r2SCAN with HSE06 band edges predicts that substitutional magnesium on the lutetium site in Lu₅GaS₉ (No. 2) (Wyckoff site 2i, x = 0.25, y = 0.49, z = 0.01) (remark: further charges may be stable) has an emission FWHM at 300 K for electron capture in charge state 0 of 0.42 eV. r2SCAN+rVV10 with HSE06 band edges predicts that Ba on Cs's site in Cs2NaErCl6 (Fm-3m) (remark: further charges may be stable) has an emission bandwidth at 300 K for hole capture by a center of charge 0 of 0.59 eV. r2SCAN with HSE06 band edges gives Li vacancy in Li4WO5 (P-1) (site 1f at 0.5 0 0.5) an emission FWHM at 300 K for electron capture in charge state 0 of 0.80 eV. r2SCAN with HSE06 band edges gives an oxygen vacancy in MgZn₂O₃ (No. 44) (Wyckoff 4d, x = 0, y = 0.17, z = 0.75) (remark: further charges may be stable) an emission bandwidth at 300 K for hole capture by a center of charge 0 of 0.56 eV. r2SCAN with HSE06 band edges gives an oxygen interstitial in yttrium gallium garnet (No. 230) (remark: further charges may be stable) an emission bandwidth at 300 K for hole capture by a center of charge -2 of 0.73 eV.